DFT results

Within a model fitted to full electron-phonon transport (PBEsol, on bands fitted to HSE06's), LuCsO2 (No. 194) (carriers: electrons) is found to have a best power factor with electrons, as a mean over directions, by a model fitted to full matrix elements of 6.6 μW/(cm K²).

Within GGA-PBE, Cu4ThLi (No. 216) (wavelength: 633, thickness: 10) is found to have a chroma C* of 4, a share of sunlight that a flat surface absorbs of 38 %, a transmittance of daylight through a film 10 nm thick of 27 %, a width of the hyperbolic range of photon energy of 0.00 eV, a contrast of the reflectance between polarisations at 633 nm of 0 points and a mean absorption of a small sphere in water from 400 to 700 nm of 18.8 μm² per μm³.

Within HSE, W2NbCsO9 (No. 35) is found to have a calculated least direct gap of 4.18 eV, a calculated band gap with spin-orbit coupling of 3.58 eV, a density of 6.50 g/cm³ and an energy above competing phases of -5 meV/atom.

Hg2Sr2Te (No. 166) was studied in r2SCAN+rVV10, where its density equals 7.30 g/cm³, its energy above competing phases equals 94 meV/atom, its cohesive energy equals 2.64 eV/atom and its states at Fermi level equals 0.38 per eV per atom.

In2PbO4 (No. 227) was studied in r²SCAN, where its volume equals 15.2 Å³/atom.

Within r²SCAN, ScSrHO2 (No. 123) is found to have a volume of 13.0 Å³/atom.

K2Cu3S3 (P63/mcm) was studied in r²SCAN, where its width of the clear window above the lowest plasmon equals 1.82 eV, its width of the hyperbolic range of photon energy equals 1.25 eV, its chroma C* equals 14, its lightness L* equals 29, its redness a* equals 2 and its yellowness b* equals -14.

SnAg2Br6 (No. 162) was studied in r2SCAN+rVV10, where its density equals 5.43 g/cm³, its energy above competing phases equals 42 meV/atom and its cohesive energy equals 2.65 eV/atom.

Tl2Y2C (No. 164) was studied in r2SCAN+rVV10, where its volume equals 23.2 Å³/atom.

Within r2SCAN+rVV10, K3NaS2O8 (No. 164) (remark: without LO-TO splitting) is found to have a highest zone-center phonon of 1223 cm-1.

Within DFT-LDA, IrBeAl (P4/nmm) is found to have a depth of absorption at 30.4 nm by TDDFT of 24.6 nm, a depth of absorption at 58.4 nm by TDDFT of 9.7 nm, a reflectance at 30.4 nm by TDDFT of 0.83 % and a reflectance at 58.4 nm by TDDFT of 19.5 %.

Within r2SCAN+rVV10, CuRbSe (No. 63) is found to have a density of 4.28 g/cm³, an energy above competing phases of 51 meV/atom and a cohesive energy of 3.30 eV/atom.